DFT results

Within PBEsol, Zn2Al2O5 (space group P63/mmc) is found to have a hole mass (harmonic mean over directions) of 1.125 m_e.

Within PBE, HgIn<sub>2</sub>As<sub>2</sub>Br<sub>2</sub> (space group C2) ([001]–[010] shear strain: +2.25%) (remark: doubtful) is found to have a hole mass (harmonic mean over directions) of 1.140 m_e.

Within LDA, Ba3SrTe4 (space group Pm-3m) (-2% uniaxial strain along [110]) is found to have a hole mass (harmonic mean over directions) of 0.317 m_e, an energy relative to the unstrained cell of 1.968 meV/atom and a uniaxial stress, positive in tension of -0.800 GPa.

Within optB88-vdW, AgSbSn<sub>2</sub>O<sub>6</sub> (space group R3) (remark: doubtful: it relaxed to a cell whose proportions differ from the given one's by over 8%) is found to have a hole mass (harmonic mean over directions) of 3.457 m_e.

Within LDA, lanthanum aluminate (space group R-3) (remark: doubtful) is found to have a hole mass (harmonic mean over directions) of 1.833 m_e.

palmierite-type Sr<sub>3</sub>P<sub>2</sub>O<sub>8</sub> (uniaxially strained by -1% along [11-20]) was studied in r2SCAN, where its hole mass (harmonic mean over directions) equals 2.074 m_e, its energy relative to the unstrained cell equals 0.598 meV/atom and its uniaxial stress, positive in tension equals -1.275 GPa.

Within PBEsol, ordered In<sub>0.5</sub>Al<sub>0.5</sub>N (space group P3m1) (same cell size and shape as InGaN<sub>2</sub>) is found to have a hole mass (harmonic mean over directions) of 0.364 m_e.

Within r2SCAN, InAl<sub>2</sub>Sb<sub>3</sub> (space group P1) (ε = +4.5% along [001], all other strain components zero) is found to have a hole mass (harmonic mean over directions) of 0.124 m_e, an energy relative to the unstrained cell of 17.98 meV/atom and a uniaxial stress, positive in tension of 3.923 GPa.

cubic perovskite calcium hafnate (2 GPa) was studied in rVV10 (remark: doubtful), where its hole mass (harmonic mean over directions) equals 1.270 m_e.

Within PBEsol, C<sub>5</sub>SiN<sub>8</sub> (space group I-4) (remark: doubtful) is found to have a hole mass (harmonic mean over directions) of 1.193 m_e.

Within PBEsol+D3(BJ), BiAlO<sub>3</sub> (space group R3m) is found to have a hole mass (harmonic mean over directions) of 1.380 m_e.

LaBiGa<sub>2</sub>O<sub>6</sub> (space group P4/mmm) (6 GPa) was studied in PBE (remark: doubtful), where its hole mass (harmonic mean over directions) equals 1.279 m_e.

NaBaCePO6 (space group F-43m) was studied in PBEsol (remark: doubtful), where its hole mass (harmonic mean over directions) equals 1.476 m_e.

BiSc3N4 (space group C2/m) was studied in PBEsol, where its hole mass (harmonic mean over directions) equals 0.403 m_e.

ordered In<sub>1.5</sub>Al<sub>0.5</sub>O<sub>3</sub> (space group R3) ((0001) plane strained biaxially by +1.6%) was studied in r2SCAN, where its hole mass (harmonic mean over directions) equals 2.931 m_e.

Within PBEsol+D3, Ga<sub>4</sub>Te<sub>2</sub>SeS (space group P3m1) (remark: doubtful: the gap is so narrow that the bands may be inverted) is found to have a hole mass (harmonic mean over directions) of 0.211 m_e.